compound & system & method & remark & result \\
\hline
Si-O bond breaking by aqueous HF/H3PO4 etchant in the Si(CH3)2(OH)-OSi(OH)3 cluster model of low-k carbon-doped oxide & extra explicit H2O: 3, etchant: 1 mol/L, preassociated, mechanism: associative & ωB97M-V/C-PCM//B3LYP-D4 & this method missed its lab check & activation free energy at 25 °C (largest rise from the reactants or any earlier minimum) 92.9 kJ/mol; base-10 logarithm of the per-bond Eyring rate in s⁻¹ at 25 °C and a pre-associated etchant concentration of 1 mol L⁻¹ -3.5 \\
aqueous oxidation of the Ge-Ge bond of GeH3-GeH3 (a cluster model of germanium) by H2O2 with F⁻ & microsolvated by 3 additional waters, 1 M etchant with its components preassociated, oxidation in a single step & ωB97M-V/SMD//B3LYP-D4 & this method missed its lab check; ωB97M-V's barriers for Ge and SiGe are far above those from measured etch rates & activation free energy at 25 °C (largest rise from the reactants or any earlier minimum) 164.6 kJ/mol; base-10 logarithm of the per-bond Eyring rate in s⁻¹ at 25 °C and a pre-associated etchant concentration of 1 mol L⁻¹ -16.0 \\
aqueous-phase acidic hydrolysis of the silicon–nitrogen bond by H3O⁺ in silicon nitride modeled as the SiF3-NHSiH3 cluster & explicit solvation by 2 further H2O, 1 mol dm⁻³ etchant, associative mechanism as an alternative to the lowest route found & ωB97M-V/C-PCM//B3LYP-D4 & this method missed its lab check; ωB97M-V's Si-N barriers are far below those from measured etch rates & activation free energy at 25 °C (largest rise from the reactants or any earlier minimum) 62.5 kJ/mol \\
Si-O bond breaking by HF2⁻(aq) in SiO2 modeled as a SiF3-OSiH3 cluster & explicit solvation by 6 further H2O, 1 mol dm⁻³ etchant, associative mechanism as an alternative to the lowest route found & ωB97M-V/SMD//B3LYP-D4 & this method missed its lab check; rough, as a constrained structure stands in for a saddle & activation free energy at 25 °C (largest rise from the reactants or any earlier minimum) 33.9 kJ/mol \\
aqueous-phase reaction of the OH⁻ anion with the cyclic silicon nitride cluster SiF2NH(SiH2NH)3 that breaks the Si–N bond of SiF2-NH & 3 additional explicit water molecules, 1 M etchant, associative mechanism & ωB97M-V/C-PCM//B3LYP-D4 & this method missed its lab check; ωB97M-V's Si-N barriers are far below those from measured etch rates & activation free energy at 25 °C (largest rise from the reactants or any earlier minimum) 60.3 kJ/mol; log10 of the per-bond transition state theory rate in s⁻¹ at 25 °C in 1 M etchant 2.2 \\
Si(OH)F-Si bond along an edge of a ten-atom silicon cage with H caps, as on Si(100), under aqueous H2O2/HCl oxidation & extra explicit H2O: 3, etchant: 1 M and preassociated, oxidation: multistep & LC-ωPBE-D3(BJ)/SMD//B3LYP-D4 & this method missed its lab check & activation free energy at 25 °C (largest rise from the reactants or any earlier minimum) 86.7 kJ/mol; base-10 logarithm of the per-bond Eyring rate in s⁻¹ at 25 °C and a pre-associated etchant concentration of 1 mol L⁻¹ -2.4 \\
reaction in which H2SO5 in water oxidizes the silicon–germanium bond of the SiGe model cluster SiH(GeH3)2-GeH3 & microsolvated by 3 additional waters, 1 M etchant with its components preassociated, oxidation in a single step & r²SCAN-D4/SMD//B3LYP-D4 & this method missed its lab check; another saddle is lower in this method; ωB97M-V's barriers for Ge and SiGe are far above those from measured etch rates & activation free energy at 25 °C (largest rise from the reactants or any earlier minimum) 99.5 kJ/mol; base-10 logarithm of the per-bond Eyring rate in s⁻¹ at 25 °C and a pre-associated etchant concentration of 1 mol L⁻¹ -4.6 \\
the aqueous cleavage of the Ti-O bond of Ti(OH)3-OTi(OH)3 (a cluster model of TiO2) by oxalic acid & 3 further explicit waters, etchant at 1 mol/L, a path on which the metal first binds the new group & PBE0-D3(BJ)/SMD//B3LYP-D4 & this method missed its lab check; the metal has fewer neighbors than in many solids, so may react far more easily than its film; the metal may hold too few waters; ωB97M-V's barriers on metals are below measured ones; forms with a further bridge, which can be much lower, were left out & activation free energy at 25 °C (largest rise from the reactants or any earlier minimum) 57.1 kJ/mol; log10 of the per-bond transition state theory rate in s⁻¹ at 25 °C in 1 M etchant 2.8 \\